Simulation summary

monoclinic Ga$_{3}$AlMg$_{10}$Ca$_{2}$ [C2] by HSE03 → calculated band gap 0.00 eV
(010)-oriented monoclinic In$_{2}$Ni$_{2}$Ca surface [C2/m], 7.9 Å thick film by HSE → calculated band gap 0.00 eV
(010)-oriented orthorhombic AlAu$_{2}$ surface [Cmc2$_{1}$], 8.8 Å thick film by HSE → calculated band gap 0.00 eV [experiment: bulk AlAu2 (phase not stated): band gap 0 eV (metallic, no gap)]
(010)-oriented monoclinic CdCu$_{2}$GeSSe$_{3}$ surface [Cm], 12.0 Å thick film by r2SCAN+D3(BJ) → calculated band gap 0.92 eV